{"formula": "lanthanum oxide", "sg": "R-3c", "case": "(0001) surface, 5.1 Å thin film", "measured": "La2O3 (P-3m1): electron affinity = 1.9 eV", "xc": "r²SCAN+D4", "EA [eV]": 0.7}
{"formula": "PbCd2ZnSe4", "sg": "Cm", "case": "(010) surface, 10.6 Å thin film", "xc": "r2SCAN", "EA [eV]": 3.8}
{"formula": "Bi2Sb2S3Se3", "sg": "Pmc21", "case": "2D sheet, number of layers: 1", "xc": "rev-vdW-DF2", "remark": "doubtful", "EA [eV]": 4.8}
{"formula": "KRhSe2", "sg": "P-3m1", "case": "(10-10) surface, 6.6 Å film", "xc": "HISS+SOC", "EA [eV]": 3.8}
{"formula": "In2ZrTe3", "sg": "C2/m", "case": "(010) surface, 12.8 Å thin film", "xc": "vdW-DF3-opt2", "EA [eV]": 4.5}
{"formula": "CdAt2", "case": "neutral At_{Cd} in a sheet, supercell of 36 atoms", "xc": "HSE06", "EA [eV]": 4.8}
{"formula": "MgCdZnS3", "sg": "P63mc", "case": "(10-10) surface, 10.3 Å film", "xc": "HSE06", "EA [eV]": 3.9}
{"formula": "scandium oxychloride", "sg": "Pmmn", "case": "2D sheet, 2L", "xc": "r²SCAN+rVV10", "EA [eV]": 3.9}
{"formula": "CuS2C2O6F6", "sg": "P-1", "case": "2D sheet, number of layers: 1", "xc": "HISS", "EA [eV]": 4.2}
{"formula": "SrPdF6", "sg": "R-3m", "case": "(11-20) surface, 3.6 Å thin film", "xc": "r2SCAN", "EA [eV]": 6.1}
{"formula": "MgGeO3", "case": "(110) film, about 8 Å thick", "xc": "PBEsol+D3", "EA [eV]": 4.4}
{"formula": "ordered MoSe1.5Te0.5", "case": "2D sheet", "xc": "r2SCAN", "remark": "doubtful", "EA [eV]": 4.2}
{"formula": "InB2P2As", "sg": "P3m1", "case": "(11-20) surface, 7.0 Å film", "xc": "PBEsol", "EA [eV]": 4.6}
{"formula": "WP2", "sg": "Cmc21", "case": "(100) surface, 6.3 Å film", "xc": "HISS", "remark": "doubtful", "EA [eV]": 5.1}
{"formula": "Mg2Cd2ZnS5", "sg": "Imm2", "case": "(100) surface, 8.0 Å thin film", "xc": "PBEsol", "EA [eV]": 3.9}
{"formula": "PdGeSe4", "sg": "P2/m", "case": "sheet, 1 layer", "xc": "r²SCAN+D3(BJ)", "EA [eV]": 5.2}
{"formula": "ytterbium(II) bromide", "sg": "Pbca", "case": "(010) surface, 13.5 Å thin film", "xc": "PBEsol", "EA [eV]": 3.8}
{"formula": "scheelite-type barium tungstate", "case": "(001) surface, 6.3 Å thin film", "xc": "LDA", "EA [eV]": 2.5}
{"formula": "ordered GaSe0.75S0.25", "sg": "Pmc21", "case": "2D sheet, 2L", "xc": "r²SCAN+D4", "remark": "doubtful", "EA [eV]": 3.8}
{"formula": "CuIrS2", "sg": "C2/m", "case": "(100) surface, 11.7 Å thin film", "xc": "r2SCAN", "EA [eV]": 3.5}
{"formula": "Ba4As2O", "sg": "I4mm", "case": "(100) surface, 5.1 Å thin film", "xc": "r2SCAN", "EA [eV]": 1.2}
{"formula": "lithium oxide", "sg": "P42/mnm", "case": "(101) surface, 12.4 Å thin film", "xc": "PBEsol", "EA [eV]": 1.1}
{"formula": "In5As2Sb3", "sg": "Imm2", "case": "(010) surface, 11.2 Å film", "xc": "PBEsol", "EA [eV]": 4.3}
{"formula": "Ga5AlN3Sb3", "sg": "Cm", "case": "(010) surface, 16.7 Å thin film", "xc": "TASK", "EA [eV]": 3.5}
{"formula": "LaRuSbO6", "sg": "P312", "case": "(11-20) surface, 10.5 Å film", "xc": "HSE06", "EA [eV]": 4.4}
{"formula": "ZrSnO4", "sg": "C2/c", "case": "(001) surface, 3.8 Å thin film", "xc": "r2SCAN", "EA [eV]": 3.7}
{"formula": "MgBeZn2O4", "sg": "I-42m", "case": "(100) surface, 8.8 Å thin film", "xc": "BEEF-vdW", "EA [eV]": 5.7}
{"formula": "NaSrBi", "sg": "P-62m", "case": "(10-10) surface, 21.6 Å thin film", "xc": "r2SCAN", "EA [eV]": 2.4}
{"formula": "rubidium hexafluorobismuthate", "sg": "R-3", "case": "(11-20) surface, 7.8 Å thin film", "xc": "HISS", "EA [eV]": 5.9}
{"formula": "Rb4Hg2O", "sg": "C2/m", "case": "(010) surface, 8.5 Å thin film", "xc": "HSE06", "remark": "doubtful: the cells may differ in a second way, such as a distortion that only some of them made, so their differences needn't come from the stated change", "EA [eV]": 1.7}
{"formula": "Bi2Sb2Se3Te3", "sg": "P2/m", "case": "2D sheet, number of layers: 1", "xc": "HSE06+D3", "EA [eV]": 4.8}
{"formula": "CsGeTaS5", "sg": "P-1", "case": "(010) surface, 13.2 Å film", "xc": "HSE12", "EA [eV]": 3.5}